{"compound": "gaseous GaI3", "system": "name: gallium triiodide", "method": "B2GP-PLYP-D3(BJ)//ωB97X-D3(BJ)", "remark": "not checked against measurements; probably a little low, as the bonds to iodine come out too short", "vertical electron affinity EA_v [eV]": 0.85, "vertical detachment energy (VDE) of the anion [eV]": 2.91}
{"compound": "gaseous SiBr4", "system": "name: silicon tetrabromide", "method": "ωB97M-V//ωB97X-D3(BJ)", "remark": "not checked against measurements", "vertical electron affinity EA_v [eV]": 0.01, "adiabatic electron affinity (EA_a) [eV]": 1.19, "vertical detachment energy (VDE) of the anion [eV]": 2.90}
{"compound": "gaseous CuCp(OH)", "system": "name: (cyclopentadienyl)(hydroxo)copper", "method": "PBE0-D3(BJ)//ωB97X-D3(BJ)", "remark": "not checked against measurements; the double hybrid and the other functionals disagree", "vertical electron affinity EA_v [eV]": 1.64, "EA_ad (rearranged anion structure) [eV]": 2.15, "vertical detachment energy of the isomerized anion [eV]": 2.58}
{"compound": "gaseous TiI3", "system": "name: titanium triiodide", "method": "B2GP-PLYP-D3(BJ)//ωB97X-D3(BJ)", "remark": "not checked against measurements; probably a little low, as the bonds to iodine come out too short", "vertical electron affinity EA_v [eV]": 1.94, "vertical detachment energy (VDE) of the anion [eV]": 2.65}